ordered TaNSe0.25S0.75 (space group I4mm)
functional: PBEsol
theoretical band gap: 0.00 eV

hafnium zirconium nitride HfZr5N6 (space group P2/m), carbon atom occupying a nitrogen lattice site (site 2 of 4), substitution level 1/12
functional: MACE-MPA-0 (machine-learned potential)
substitution energy: 1.23 eV